Ti<sub>2</sub>Au<sub>3</sub> (P4/nmm, No. 129); r2SCAN meta-GGA; energy of formation -0.5 eV/atom